First-principles data

| Crystal | Space group | System | Theory | Remark | Result |
|---|---|---|---|---|---|
| wz-Al0.67Sc0.33N with a cation-site Ga concentration of 16.7% | - | (0001) thin film under -3% biaxial strain, one quasirandom Al24Sc16Ga8N48 supercell | r²SCAN+rVV10 | not checked against measurements | lattice constant a 3.172 Å; lattice constant c 5.215 Å |
| the reaction Si3H8* + F* → SiH3SiH2SiH2* + HF* on Si-terminated tetragonal WSi2(112) | - | - | rev-vdW-DF2 | - | Si-H distance in the transition state (breaking bond) 1.84 Å; H-F distance in the transition state (forming bond) 1.25 Å; magnitude of the transition state's imaginary frequency (rigid slab) 1051 cm-1; net Bader charge on the adsorbate in the transition state -0.53 e; zero-point correction to the forward barrier -0.09 eV |
| In-Zn-O in the amorphous phase (In:Zn at. ratio 1:5) | - | O atom (bonded to 4 Zn; 2.68 Å from the defect) at an O vacancy holding two H (charge 0; as two H on metals; the missing O was bonded to 1 In and 3 Zn; nearest metals Zn at 2.0 Å, Zn at 2.1 Å, In at 2.4 Å, Zn at 2.6 Å and Zn at 2.6 Å) | r2SCAN | not checked against measurements; a learned potential made the glass; with the core hole its sign may differ | initial-state O 1s binding-energy shift (relative to its element's mean in the defect-free film) -0.37 eV; initial-state O 1s binding-energy shift (relative to the same atom without the defect) 0.03 eV |
| Mo cluster with 3 atoms on a free-standing MoS2 single layer containing V_S at one in 16 top S sites | - | adsorption only, no surface reaction | rev-vdW-DF2 | the same calculation in r2SCAN+rVV10 missed its lab check; rests on an intact structure that is metastable against reacting with the surface; the flat form isn't level | energy of the heaped or upright form less the flat-lying form 0.54 eV |
| MgO | Fm-3m, cubic | V_{Mg}–H_{i} complex, charge -1, C4v symmetry, local vibrational mode: the highest of 2, mainly a stretch of O-H | r2SCAN | - | share of the mode's kinetic energy (on the defect's H) 0.94; share of the mode's kinetic energy (on an O 0.98 Å from the defect's H) 0.06; angle of the motion from a ⟨100⟩ direction (for the defect's H) 0 degrees |
| the transition state of the gas-phase protolysis TiF4 + H2O2 → Ti(OOH)F3 + HF | - | singlet path | ωB97X-D3(BJ) | - | Ti-F distance (breaking bond) 2.09 Å; Ti-F Mayer bond order (breaking bond) 0.46; H-O distance (breaking bond) 1.25 Å; H-O Mayer bond order (breaking bond) 0.42; Ti-O distance (forming bond) 2.06 Å; Ti-O Mayer bond order (forming bond) 0.83 |
| CH3C(O)CCCH2* → CH3CCCCH2* + O* step on ruthenium/silicon-terminated CsCl-type RuSi(110) | - | - | harmonic transition-state theory on RPBE//rev-vdW-DF2 | - | log10 of the forward rate constant in s⁻¹ (200 °C) 0.8; log10 of the forward rate constant in s⁻¹ (300 °C) 3.0; log10 of the forward rate constant in s⁻¹ (400 °C) 4.5; log10 of the backward rate constant in s⁻¹ (300 °C, per site at unit coverages) 9.6 |
| 3C-SiC | - | Ti_{Si}, under the most favourable growth conditions for the dopant, Δμ_Ti = -1.97 eV and Δμ_Si = -0.59 eV relative to the elemental phases | r²SCAN with HSE06 band edges | not checked against measurements | formation energy with Fermi level at valence band top (charge 0) 2.40 eV; formation energy with Fermi level in mid gap 2.40 eV |
| hexagonal La2O3 | P-3m1, trigonal | N_{O}, net charge 0, total spin 1/2, O site coordinated by 6 La at 2.73 Å on average, approximate point group D3d | r²SCAN on HSE06 geometries | - | net spin on all the La atoms 0.04 electrons; net spin on all the N atoms 0.89 electrons; net spin on all the O atoms 0.08 electrons |
| TiCl4 at the θ-TaN(0001) surface, fully NH-terminated on the next N sites | - | coverage 1.12 × 10¹⁴ cm⁻², molecular state | vdW-DF2 | not checked against measurements; an idealized termination | adsorption energy (negative if bound) -0.83 eV |
| m-phase HfO2(010) film between TiN(001) contacts with 3.7 added oxygen atoms per square nanometer | - | O atom (bonded to 3 Hf at 2.02 to 2.16 Å; 2.7 Å from the defect's centre; 4.4 Å into the monoclinic HfO2(010) from the electrode's outer plane) at C on O's site (2.2 Å into the monoclinic HfO2(010) from the electrode's outer plane) in a stack | PBEsol ΔSCF on r²SCAN geometries | atoms' shifts narrowly missed their lab check; one small model of the interface; the shift's zero is unsure by a few tenths of an eV | core-level O 1s binding-energy shift (relative to the mean line 3 to 5.5 Å from the metal in the monoclinic HfO2(010) without the defect) -0.58 eV; initial-state part of the O 1s shift (relative to the mean line 3 to 5.5 Å from the metal in the monoclinic HfO2(010) without the defect) -0.41 eV; final-state (screening) part of the O 1s shift (relative to the mean line 3 to 5.5 Å from the metal in the monoclinic HfO2(010) without the defect) -0.17 eV |
| gaseous NiHCl | - | name: chlorohydridonickel | ωB97M-V//ωB97X-D3(BJ) | - | Ni 3d share of the extra electron's orbital in the relaxed anion 65 %; Ni 4s share of the extra electron's orbital in the relaxed anion 32 %; root-mean-square radius of the extra electron's orbital in the relaxed anion 1.3 Å |
| the gas-phase dissociation P(NH2)2⁺ → P(NH2)⁺ + NH2 | - | - | ωB97M-V//ωB97X-D3(BJ) | not checked against measurements | dissociation energy at 0 K 4.83 eV |
| a-InGaZnO4 obtained at a quenching rate of 270 K ps⁻¹ | - | Zn atom (bonded to 4 O; 3.59 Å from the defect) at interstitial H (charge +1; as a hydroxyl; nearest metals Zn at 2.3 Å, In at 2.6 Å, Ga at 2.6 Å, Zn at 2.7 Å and In at 3.0 Å) | HSE06 on r²SCAN geometries | such values missed their lab check; a learned potential made the glass | quadrupole coupling C_Q of ⁶⁷Zn 17.3 MHz |
| Si-terminated bare CoSi2(111) surface (outermost trilayer Si-Co-Si) | - | surface Co atom (bonded to 6 Si, and to Cl and Ta of the adsorbate; 0.5 Å below the adsorbate-free surface's top heavy atom) beside reacted TaCl5 (split into Cl3Ta (on Co and Si), Cl (on Si) and Cl (on Co and Si)), adsorbate coverage of 0.91 per nm² | r²SCAN+rVV10 | other products may be lower | shortest bond length Co-Si 2.31 Å; longest bond length Co-Si 2.39 Å; bond length Co-Cl (to the adsorbate) 2.32 Å; bond length Co-Ta (to the adsorbate) 2.80 Å |
| TiSi2 | Fddd, orthorhombic | In_{Ti} | r2SCAN | not checked against measurements | solution energy (against bulk In and bulk Ti) 4.40 eV |